Pd4Ba4Te3Se (Imm2) by PET-OMat-S (machine-learned potential) => lowest optical phonon at the zone centre (negative if imaginary) 50.72 cm⁻¹
SrTa2S5O (Cm), +2% uniaxial strain along [001] by r²SCAN => lowest optical phonon at the zone centre (negative if imaginary) -46.31 cm⁻¹, mean electronic relative permittivity 7.096, long-wavelength refractive index (mean over directions) 2.664
HfZr3Au2 (P4mm) by PET-OMat-S (machine-learned potential) => lowest optical phonon at the zone centre (negative if imaginary) 53.34 cm⁻¹
NbP (Cmcm) by HSE06 => lowest optical phonon at the zone centre (negative if imaginary) 96.06 cm⁻¹
LiBrF6 (R-3m) by PET-MAD-S 1.6 (machine-learned potential) => lowest optical phonon at the zone centre (negative if imaginary) -133.0 cm⁻¹
Y6Ge3Se2S (C2/m) by PBEsol => lowest optical phonon at the zone centre (negative if imaginary) 96.73 cm⁻¹
RuZrSe (F-43m), at the lattice parameters of ZrRuTe by r²SCAN => lowest optical phonon at the zone centre (negative if imaginary) 125.5 cm⁻¹
CsAg2Cl3 (Immm), on the lattice of RbAg2Cl3 by GAM => lowest optical phonon at the zone centre (negative if imaginary) 19.84 cm⁻¹, mean electronic relative permittivity 3.229, long-wavelength refractive index (mean over directions) 1.797
AlZnAu2In (P3m1) by HSE06 => lowest optical phonon at the zone centre (negative if imaginary) 41.81 cm⁻¹
In4AlSb5 (I-4m2), +0.75% shear strain between [110] and [001] by PBEsol => lowest optical phonon at the zone centre (negative if imaginary) 34.01 cm⁻¹
Al2GeS (I-42d), (110) biaxial strain, ε = -1% by HSE06 => lowest optical phonon at the zone centre (negative if imaginary) 98.72 cm⁻¹
CSi13 (R3m) by PET-OMat-S (machine-learned potential) => lowest optical phonon at the zone centre (negative if imaginary) 67.91 cm⁻¹
Cd4S3Se (I4/mmm), +1% uniaxial strain along [100] by PBEsol => lowest optical phonon at the zone centre (negative if imaginary) 44.13 cm⁻¹
ordered Mo0.25W0.75 (Immm), (010)-plane biaxial strain: +2%, cell clamped out of plane by PBEsol => lowest optical phonon at the zone centre (negative if imaginary) 113.9 cm⁻¹
Al2Ag2La (I4/mmm), pressurized to 6 GPa by PBEsol+SOC => lowest optical phonon at the zone centre (negative if imaginary) 68.36 cm⁻¹
Ga9Mo2Ti (Fmmm), at the lattice parameters of TiMo2Al9 by PBEsol => lowest optical phonon at the zone centre (negative if imaginary) 28.66 cm⁻¹